Task: estimate the r²SCAN result for Lu2CBi [P63/mmc].
Answer: γ (most stable face and termination, C-rich limit) 0.89 J/m2 and WF of the most easily formed facet in its most stable termination at the carbon-rich chemical potential limit 4.91 eV

Task: estimate the r²SCAN result for TaNb₂C₂ [R3̄m].
Answer: γ (most stable face and termination, C-rich limit) 2.12 J/m2 and WF of the most easily formed facet in its most stable termination at the carbon-rich chemical potential limit 4.05 eV

Q: What does r²SCAN give for Ti₄TaC₄ [C2/m] (rich: C)?
A: The γ (most stable face and termination, C-rich limit) is 2.41 J/m2.

Q: What does r²SCAN give for V₅SiC₂ [I4/mcm]?
A: The γ (most stable face and termination, C-rich limit) is 3.01 J/m2.

Task: estimate the r²SCAN result for Ti₅VC₆ [C2/m].
Answer: γ (most stable face and termination, C-rich limit) 1.63 J/m2 and WF of the most easily formed facet in its most stable termination at the carbon-rich chemical potential limit 4.29 eV

Task: estimate the r²SCAN result for Ti₅Al₂C₃ MAX phase.
Answer: γ (most stable face and termination, C-rich limit) 1.63 J/m2 and WF of the most easily formed facet in its most stable termination at the carbon-rich chemical potential limit 4.25 eV

Q: What does r²SCAN give for TaNbC₂ [R3̄m]?
A: The γ (most stable face and termination, C-rich limit) is 1.56 J/m2 and the WF of the most easily formed facet in its most stable termination at the carbon-rich chemical potential limit is 3.61 eV.

Q: What does r²SCAN give for Ti₂VC₃ [Pnma]?
A: The γ (most stable face and termination, C-rich limit) is 1.50 J/m2 and the WF of the most easily formed facet in its most stable termination at the carbon-rich chemical potential limit is 4.08 eV.

Q: What does r²SCAN give for ScNbC₂ [R3̄m]?
A: The γ (most stable face and termination, C-rich limit) is 1.53 J/m2 and the WF of the most easily formed facet in its most stable termination at the carbon-rich chemical potential limit is 4.16 eV.